First-principles data

According to DFT (r2SCAN), a Σ = 19 (331) copper grain boundary with a substitutional sulfur solute on the compact site has a segregation energy per defect of -0.61 eV and a GB expansion e_GB of 1.23 Å.

At the the mean of r2SCAN and BEEF-vdW level, oxygen on Pd(111) at -2% strain shows an O adsorption energy at 1/4 ML coverage of -1.26 eV, an energy of adsorption of additional oxygen from 1/4 up to 1/2 monolayer coverage of -0.43 eV, an oxygen adsorption energy for the coverage step from 1/2 to 1 ML of 0.93 eV, a Φ(1/4 ML) − Φ(clean) of 0.55 eV, a perpendicular O–substrate stretch at θ = 1/4 ML of 462 1/cm and an energy of surface–subsurface layer interchange in the presence of chemisorbed O of 0.00 eV/atom.

According to r2SCAN (our DFT code, unrelaxed, k points: 2, spin orbit: False), Sn for Si in plane 1 (site 2, with 1 Ti, 2 Ge and 2 Si as neighbours) at a contact of amorphous Ti0.33(Si,Ge)0.67 on Si0.5Ge0.5, sample 2 has an E_seg relative to the bulk of -0.09 eV and a change in electron Schottky barrier height of -0.011 eV.

At the DFT (r2SCAN) level, B_Si at the a-Ti₀.₅₀Si₀.₅₀/Si contact (plane 3, site 1, 4 Si neighbours, sample 14) shows a volume change on adding the dopant of -10.0 Å3, an energy remaining after the dopant is removed of 0.00050 eV and a magnitude of the residual volume change ΔV_res after dopant removal of 0.27 Å3.

According to DFT (r2SCAN), the N-doped W Σ9(114) grain boundary (interstitial site 1) has a segregation energy per defect of -2.32 eV, a grain boundary energy per unit area of 0.87 J m-2 and a GB expansion e_GB of 0.403 Å.

At the DFT (r2SCAN) level, a Σ11(332) grain boundary in W with P in hole 2 and O in hole 3 shows a segregation energy per defect of -2.53 eV, a grain boundary energy per unit area of -0.89 J m-2, a GB expansion e_GB of 0.928 Å and a specific resistance of 1.841 fΩ m².

At the r2SCAN (VASP, on a learned potential's structure, cutoff ev: 450, mesh ang: 32, semicore: True) level, a Σ19(116) grain boundary in Mo with substitutional S at the loose site shows a segregation energy per defect of -2.08 eV.

At the HSE06 (VASP, on a learned potential's structure, coarse mesh) level, a Σ5(210) grain boundary in Rh with S in hole 1 shows a segregation energy per defect of -2.10 eV.

According to ωB97M-V (PySCF, basis: jun-cc-pV(Q+d)Z), the reaction of HF with H3Si-OSiH3 has a ΔE of -0.204 eV.

According to HSE06 with spin–orbit coupling, sample 2 of Si₀.₅Ge₀.₅ contacted by amorphous Ti₀.₆₂(Si,Ge)0.38 with the Si atom at site 1 of plane 3 (adjacent to 1 Ge and 3 Si) replaced by P has an E_seg relative to the bulk of -0.89 eV and a change in electron Schottky barrier height of -0.520 eV.

According to r2SCAN (our DFT code, on a learned potential's structure, mesh ang: 32), the Rh Σ11(113) grain boundary with C at interstitial site 1 has a segregation energy per defect of -0.0400 eV.

According to LDA (Quantum ESPRESSO, on a learned potential's structure, mesh ang: 32), a Σ11(113) rhodium grain boundary with hydrogen segregated to interstices 1 and 2 has a segregation energy per defect of -0.14 eV and a grain boundary energy per unit area of 0.2 J m-2.

According to DFT (r2SCAN), B_Si at the a-Ni₀.₅₀Si₀.₅₀/Si contact (plane 3, site 1, 4 Si neighbours, sample 4) has a volume change on adding the dopant of -11.5 Å3, an energy remaining after the dopant is removed of 0.00040 eV and a magnitude of the residual volume change ΔV_res after dopant removal of 0.15 Å3.

According to BEEF-vdW (VASP), adsorbed oxygen on a single-layer Rh skin on Au(111) (slab strained by +1%) has an O adsorption energy at 1/4 ML coverage of -2.92 eV and an energy of adsorption of additional oxygen from 1/4 up to 1/2 monolayer coverage of -2.27 eV.

At the BEEF-vdW (VASP, free layers: 2, k points: 12, layers: 4, spin orbit: False) level, O* on +1%-strained Pt/Pt/Pd(111) shows an O adsorption energy at 1/4 ML coverage of -1.12 eV and a perpendicular O–substrate stretch at θ = 1/4 ML of 439 1/cm.

According to MP2 (Psi4, basis: jun-cc-pV(Q+d)Z), the insertion Al(NH₂) + H₃C–SiH₃ → H₃C–Al(NH₂)–SiH₃ has an energy of reaction of -100.54 kJ mol⁻¹.

At the hybrid DFT (HSE06) level, Si(001)/SiO₂ interface model A, Si migration path CH₂-Si(4+)-O (one O replaced by CH₂, around #7, Si-O-Si 131 and 134 deg) shows a formation energy E_f relative to the atom in bulk crystalline Si of 4.79 eV, a reaction energy of the hop of -1.34 eV and an E_m of 0.88 eV.

At the DFT (r2SCAN) level, the Sb-doped a-Ni₀.₅₀(Si,Ge)0.50/Si₀.₅Ge₀.₅ contact (sample 3, dopant on Ge site 2 in plane 3, with 3 Ge and 1 Si neighbors) shows a volume change on adding the dopant of 5.91 Å3, an energy remaining after the dopant is removed of 0.00052 eV and a magnitude of the residual volume change ΔV_res after dopant removal of 0.057 Å3.

According to DFT (r2SCAN), the C-doped Ru (101̄4) GB (interstitial site 1) has a segregation energy per defect of -1.66 eV, a grain boundary energy per unit area of 0.872 J m-2, a GB expansion e_GB of 0.385 Å and a specific resistance of 0.675 fΩ m².

At the CCSD(T) (PySCF, basis: def2-TZVPD, threshold: 0.0001) level, COF2 leaving F3Si-OCF3 shows a ΔE of -0.179 eV.

At the HSE06 (CP2K, on relaxed structures, auxiliary basis: admm-tzp, force limit: 0.015, spin orbit: False) level, one P atom moving from O to O past Ge (in place of Si⁴⁺) at the interface between (001) silicon and SiO₂ (model A, Si-O-Si angles of 167° and 165° around site 32) shows a reaction energy of the hop of -0.320 eV.

According to DFT (r2SCAN), In_Si at the a-Ti₀.₅₀Si₀.₅₀/Si contact (plane 3, site 2, 4 Si neighbours, sample 1) has a volume change on adding the dopant of 5.67 Å3, an energy remaining after the dopant is removed of 6e-05 eV and a magnitude of the residual volume change ΔV_res after dopant removal of 0.030 Å3.

At the BEEF-vdW (VASP) level, the oxygen adlayer formed by exposing Ti(0001) to 100 langmuirs of O₂ at 350 K shows a differential adsorption energy of atomic oxygen at the coverage reached of -4.21 eV and an average E_ads of O of -5.20 eV.

According to r2SCAN (our DFT code, free layers: 2, k points: 12, layers: 4), oxygen adsorbed on +1%-strained Rh(111) with a subsurface Ir layer has an oxygen adsorption energy for the coverage step from 1/2 to 1 ML of -0.97 eV.